compound	space group	system	method	magnetic moment [μB/atom]
MnNi2Zn	No. 225	(1 1 0) surface plane, 6.0 Å slab	HISS	1.42